When flat, uncovered (101̄0) face of Pd₂Si in the Fe₂P structure, ending in a layer of Pd atoms (cleavage plane chosen to leave the surface layer 0.34 Å above the adjacent (Si) layer, primitive (1×1) cell) is calculated with DFT (r2SCAN) (remark: not checked against measurements), the interband reflection probability of electrons is 0.30.
When the gas-phase reaction Fe(thd)3 → Fe(thd)2 + thd (thd: 2,2,6,6-tetramethyl-3,5-heptanedionato) is calculated with PBE0-D3(BJ) (remark: not checked against measurements; a ground state's spin is unsure), the enthalpy of bond dissociation at 298 K is 236.0 kJ/mol and the molar reaction entropy Δ_rS_m at 298 K and 1 bar is 232 J/(mol K).
We ran HISS + one-dimensional multiphonon theory with HSE06 coupling on rhenium at a substitutional site in diamond-cubic Ge (Fd3̄m) (μ_tot(q = 0) = 1 μB, μ_tot(q = -1) = 0 μB) (remark: other routes probably dominate; such values missed their lab check badly, and real capture can be far faster) and found that its direct non-radiative multiphonon capture cross-section for holes at 300 K, defect initially in charge state -1 is 1.8e-22 cm².
When a free-standing (011) film of 6 cation layers cut from polar orthorhombic (Pca21) ZrO2 (polar axis c, with 3 H2O taken up on each face and 1 × (H⁺ taken off on the positive face and H⁺ added on the negative face) per 38 Å² cell) is calculated with r2SCAN+rVV10 (remark: not checked against measurements), the effective coordination number (ECN) in cation layer 1, counting from the positively polarised face is 6.3, the effective coordination number (ECN) in cation layer 2, counting from the positively polarised face is 6.9, the effective coordination number (ECN) in cation layer 3, counting from the positively polarised face is 6.8, the effective coordination number (ECN) in cation layer 4, counting from the positively polarised face is 6.7, the effective coordination number (ECN) in cation layer 5, counting from the positively polarised face is 6.7 and the effective coordination number (ECN) in cation layer 6, counting from the positively polarised face is 6.4.
We ran B2GP-PLYP-D3(BJ)//ωB97X-D3(BJ) on the gas-phase ion-pair formation e⁻ + ScCl2(SMe) → ScCl2⁺ + SMe⁻ + e⁻ (remark: not checked against measurements) and found that its Eth (thermochemical, 0 K) is 9.17 eV.
We ran transition-state theory on r2SCAN+rVV10 on the reaction Ru(tmm)(CO)3 → Ru(tmm)(CO)2* + CO* (Ru(tmm)(CO)3 = tricarbonyl(trimethylenemethane)ruthenium) at a full inhibitor layer of ethanethiol (bound by EtSH → C2H5S* + ½ H2; 6.3 per nm²) on clean Ru(0001) (1.57 nm² supercell, gas pressure 10 Pa) (remark: not checked against measurements; a higher saddle may lie on the way; a spectator ligand has slipped on or left its metal; an unconfirmed saddle; the inhibitors move aside, over an unknown barrier; with estimated vibrations) and found that its log10 of the first-order pre-exponential factor for reaction of the adsorbed species in s⁻¹ at 250 °C is 12.5 and its log10 of the surface reaction rate constant relative to the adsorbed state, k in s⁻¹, T = 250 °C is -9.9.
We ran RPBE//rev-vdW-DF2 on the reaction Ru(dmbd)(CO)3(g) + 2 [Al(CH3)2Cl]2(g) → RuAl2(s) + 2 Al(CH3)Cl2(g) + dmbd(g) + 3 CO(g) + 6 CH3(g) (dmbd: 2,3-dimethylbutadiene) (remark: this method missed its lab check, putting depositions too far uphill) and found that its reaction energy without zero-point or thermal corrections is 12.67 eV, its Gibbs free energy change at 200 °C for gaseous reactants and products each at 1 bar is 5.54 eV, its Gibbs free energy change at 300 °C for gaseous reactants and products each at 1 bar is 4.23 eV and its Gibbs free energy change at 400 °C for gaseous reactants and products each at 1 bar is 2.95 eV.
When an O atom (bonded to 4 Zn; 3.67 Å from the defect) at an O vacancy (charge +2; the missing O was bonded to 1 In, 1 Ga and 1 Zn; nearest metals Ga at 1.9 Å, In at 2.1 Å, Zn at 2.3 Å, Zn at 3.2 Å and Zn at 3.3 Å) in In-Ga-Zn oxide (amorphous, 1:1:4 metal atomic ratio) is calculated with DFT (r2SCAN) (remark: not checked against measurements; a learned potential made the glass; includes a lasting rearrangement of the glass; without the cell's charged background, about 0.2 eV higher per unit of positive charge; with the core hole its sign may differ), the O 1s binding energy shift in the initial-state approximation, relative to the O mean in the pristine film is -0.21 eV and the initial-state chemical shift of the O 1s XPS binding energy from the same atom's defect-free value is -0.28 eV.
We ran DFT (r2SCAN) on the Σ51 (117)[1-10] symmetric tilt grain boundary in CsCl-type IrAl and found that its maximum interstitial hole radius (hole center to nearest nucleus) is 2.17 Å.
When Ge on W's site in 2H-WSe2 (P63/mmc) is calculated with hybrid DFT (HSE06), the lowest stable charge state is -2 e.
When Hf-doped wurtzite AlN with Hf on 6.25% of cation sites and charge-compensating vacancies on 2.08% of cation sites (unstressed, disorder represented by a single Al₄₄Hf₃N₄₈ quasirandom cell) is calculated with DFT-PBEsol (remark: the same calculation in r2SCAN+rVV10 missed its lab check), the ε∞ perpendicular to c is 4.78 and the ε∞,∥ is 5.02.
We ran ωB97M-V/SMD//B3LYP-D4 on the aqueous cleavage of the Si-Br bond of SiH3-Br by water (helped by HF) (3 further explicit waters, etchant at 1 mol/L, associative path) (remark: this method missed its lab check; no saddle was found, so a constrained structure stands in for it) and found that its ΔE‡_el (separated reactants → TS1, Si-O bond formation) is -15.0 kJ/mol.